First-principles data

When Hf2Se3 [C2/c] is calculated with r²SCAN, the average Bader volume per Hf atom is 13.9 Å3 and the average Bader volume per Se atom is 28.0 Å3.
When Ca2Bi [I4/mmm] is calculated with r2SCAN+rVV10 shifted to the HSE06 gap, the RI at 589 nm (polarization ⊥ c) is 3.81 and the real part of the refractive index for E ∥ c at 589 nm is 2.66.
When CsTlPu2Cl8 [P2/m] is calculated with r2SCAN+rVV10 shifted to the HSE06 gap, the photon energy at which the direct absorption coefficient reaches 1 μm⁻¹ is 5.37 eV, the calculated absorption threshold measured from the band-gap energy is 1.76 eV, the photon energy at which the direct absorption coefficient reaches 10 μm⁻¹ is 5.88 eV, the linear absorption coefficient (direct transitions, 589 nm) is 0.00 per μm and the ideal PCE at 0.5 μm absorber thickness (direct transitions only) is 0.1 %.
When GeNbTe [P4/nmm] is calculated with r2SCAN+rVV10, the bare Drude plasma energy is 3.27 eV, the lowest principal unscreened plasma frequency is 1.52 eV, the lowest plasmon energy ħω_pl is 18.51 eV, the solar absorptance of an opaque sample is 57 %, the visible light transmittance of a 10 nm film is 27 % and the hyperbolic window width is 0.00 eV.